NiPdPt$_{2}$Co$_{2}$ (space group C2/m, No. 12), -0.5% biaxial strain in the (001) plane
functional: GGA-PBE
length of lattice vector a: 8.242 Å
lattice constant b: 3.795 Å
lattice constant c: 5.319 Å
D$_{calc}$: 14.00 g/cm³
mean NN distance: 2.625 Å
shortest Pt–X distance (X in the first shell): 2.630 Å

Mg2ZnO3 (space group P-3m1)
functional: r²SCAN
remark: without LO-TO splitting
highest optical phonon frequency at Γ: 635 cm^-1

Zn2Sn2GeO8 (space group C2/m)
functional: MACE-MPA-0 (machine-learned potential)
bulk modulus: 124 GPa

Nb$_{5}$Ta$_{3}$N$_{8}$ (space group P3m1, No. 156), -1.5% biaxial strain in the (0001) plane
functional: PET-OMat-S (machine-learned potential)
ΔE vs. the undeformed cell: 11.71 meV/atom
avg. in-plane stress (+ = tension): -11.59 GPa

GeSi$_{3}$ (space group Fmm2, No. 42), -1.5% uniaxial strain along [001]
functional: GGA-PBEsol
lowest zone-center optical phonon frequency (negative if imaginary): 111.5 cm^-1

Ga$_{2}$InSb$_{2}$As (space group P3m1, No. 156), at 6 GPa
functional: r²SCAN
average volume per atom: 26 Å³/atom

Ga$_{2}$AsBi (space group P-4m2, No. 115)
functional: SevenNet-0 (machine-learned potential)
average volume per atom: 28 Å³/atom

AlCuRu (space group F-43m, No. 216)
functional: PET-OMat-S (machine-learned potential)
G$_{VRH}$: 10.28 GPa
Hill Young's modulus E$_{H}$: 30.15 GPa
elastic stiffness coefficient c$_{11}$: 157.6 GPa
elastic stiffness coefficient c$_{12}$: 144.8 GPa
elastic stiffness coefficient c$_{44}$: 14.14 GPa
Poisson's ratio ν$_{H}$ in the Hill approximation: 0.466